Simulation summary

r2SCAN+rVV10 gives CuZn2GaTe4 [I-42m] a largest principal value of the r2SCAN BTE lattice thermal conductivity tensor at room temperature of 13.11 W/mK and a κL enhancement of the isotopically pure crystal over natural abundance at room temperature in r2SCAN with van der Waals interactions of 2.6 %. a thermal average over PBEsol's bands (fitted to HSE06's) predicts that CuHg2BS4 [I-4] has an electron conductivity effective mass (HSE06) of 0.188 m₀. HSE06 hybrid DFT gives half-Heusler ScPtSb a computed band gap of 0.95 eV. r2SCAN meta-GGA gives pseudobrookite magnesium dititanate a total magnetic moment per atom of 0.00 μ_B/atom.